First-principles data

Sb2Ga2PAs3 in Pmm2 by GGA-PBEsol → computed band gap 0.0 eV